{"formula": "Se3S5", "sg": "Cm", "xc": "PBE+D3(BJ)", "remark": "doubtful: the cell and its end members may not have kept one structure", "mixing energy relative to Se and S in the Pbam structure [meV atom⁻¹]": 25.05}